Formula & Space group & Functional & Remark & Polycrystalline transverse sound velocity [km s⁻¹] & Elastic Debye temperature θ$_D$ [K] \\
\hline
yttrium iridium aluminum boride (YIr$_3$AlB) & P6$_3$/mmc & hybrid DFT (HSE06) & - & 2.861 & 384.4 \\
MnCoGe & P-62m & DFT (r2SCAN) & doubtful: it relaxed to a cell whose proportions differ from the given one's by over 8% & 2.707 & 382.4 \\
FeNi$_4$Al$_3$ intermetallic & Cmmm & DFT (r2SCAN) & not the ground state; doubtful & 3.295 & 484.5 \\
lead zirconium oxide (Pb$_2$Zr$_3$O$_8$) & C2/m & DFT (PBEsol) & - & 2.332 & 310.6 \\
Sc$_3$IrRhSn intermetallic & I4/mmm & SevenNet-0 (machine-learned potential) & - & 1.802 & 227.5 \\
Y$_4$Hf$_2$As$_3$P$_3$ & Cm & PET-OMat-S (machine-learned potential) & - & 3.052 & 360.4 \\
IrNi5PtAg & I212121 & PET-OMat-S (machine-learned potential) & - & 2.378 & 339.4 \\
niobium zirconium titanium arsenide (NbZrTi$_2$As$_2$) & Cmcm & DFT (PBEsol) & - & 3.195 & 417.4 \\
Cs$_2$Na$_4$CuAgO$_4$ & Cmmm & MACE-MPA-0+D3(BJ) (machine-learned potential) & - & 1.240 & 159.1 \\
barium strontium calcium sulfide (Ba$_2$SrCaS$_4$) & Cmmm & PET-OMat-S (machine-learned potential) & - & 2.769 & 294.3 \\
Co$_8$CN$_3$ & C2/m & PET-OMat-S (machine-learned potential) & - & 3.679 & 586.1 \\
Ag$_2$AlGaSSe$_3$ & P1 & PET-OMat-S (machine-learned potential) & - & 1.914 & 220.3 \\